DFT results

At the r2SCAN level, a neutral B vacancy in a sheet of boron arsenide (periodic cell with 32 atoms) shows a height between the outermost atoms of 0.000 Å, a mean outward shift of the defect site's first shell of neighbours of -0.096 Å and a largest shift of a host atom of 0.096 Å.
At the PBEsol level, a neutral I vacancy in a sheet of Li<sub>4</sub>OI<sub>2</sub> (periodic cell with 28 atoms) shows a height between the outermost atoms of 4.798 Å, a mean outward shift of the defect site's first shell of neighbours of -0.020 Å and a largest shift of a host atom of 0.059 Å.